Computed values

Compound, Symmetry, Method, Formation energy [eV per atom]
Ca7CdZn16Sb16, C2/m, HSEsol, -0.48
TaNb2Ga2C2, P63/mmc, r2SCAN meta-GGA, -0.56
TiNb2N4, P63/mmc, r2SCAN meta-GGA, -1.23
Li2HgSiC2, I-42d, r2SCAN meta-GGA, 0.30
TaSe2, C2/m, r²SCAN+D4, -0.92
AgZn2InS4, I-4, r2SCAN meta-GGA, -0.77
K2P3, Fmmm, r²SCAN+rVV10, -0.56
Li2MgF4, P4122, r2SCAN meta-GGA, -3.44
Ga2WN4, I-4, r²SCAN+rVV10, -0.38
Mn7Ni8Al5, I4/mmm, r2SCAN meta-GGA, -0.44
ZrRu3C, Pm-3m, r2SCAN meta-GGA, -0.37
Sc5Hf6N12, C2/m, r2SCAN meta-GGA, -2.04
In6Al6SbAs11, P1, r²SCAN+rVV10, -0.46
GdLu2Al5O12, I4122, r²SCAN+rVV10, -3.60
AcTc2Ge2, I4/mmm, r2SCAN meta-GGA, -0.43
Cu15BeB16PSe31, P1, r²SCANh, -0.24